Computed values

Compound	Space group	Case	Theory	Remark	Result
VCl₄ + Si₂Cl₆ → V(SiCl₃)Cl₃ + SiCl₄ (silylation, gas phase)	-	-	ωB97M-V//ωB97X-D3(BJ)	not checked against measurements	molar reaction enthalpy ΔrH at T = 298 K -1.6 kJ/mol; free enthalpy of reaction ΔrG at 100 °C and 1 bar -2.8 kJ/mol; free enthalpy of reaction ΔrG at 200 °C and 1 bar -2.8 kJ/mol; free enthalpy of reaction ΔrG at 300 °C and 1 bar -2.9 kJ/mol; free enthalpy of reaction ΔrG at 400 °C and 1 bar -2.9 kJ/mol
Si	-	substitutional Bi (BiSi), charge 0, spin 1/2, about Td symmetry, nucleus: Bi with 4 Si at 2.63 Å, part of the defect, 2.63 Å from the atom with the most spin	PBEsol on HSE06 geometries	the cell is far too small for this state	spin density integrated over the atom's Voronoi cell 0.014 electrons
otherwise H-covered C(001)-2×1 (diamond)	-	reaction H(g) + F* → HF(g) (abstraction by a radical) at a surface C atom, neighbouring C atom carrying H, lateral cell area 1.01 nm²	r2SCAN+rVV10	-	q_Bader of the reacting C atom at the TS 0.17 e; q_Bader of the reacting F atom at the TS -0.60 e; q_Bader of the reacting H atom at the TS 0.16 e
monoclinic ZrO₂	P2₁/c	substitutional Ge impurity at the Zr site next to a substitutional Ge impurity at the Zr site (GeZr–GeZr), charge +1, spin 1/2, about Ci symmetry, nucleus: Zr with 7 O at 2.01 to 2.31 Å, 2.26 Å from the atom with the most spin, mean of 2 alike	PBEsol on HSE06 geometries	the isotropic part lacks core polarization	axial hyperfine parameter b of ⁹¹Zr (defined by A∥ = a + 2b) -1.03 MHz